Computed values

With DFT (r2SCAN), we obtain for the (001) face of monoclinic Zr2Sc6O (space group C2/m, monoclinic) (terminated by half a plane of O over 2 Sc) a surface energy of 1.2 J/m².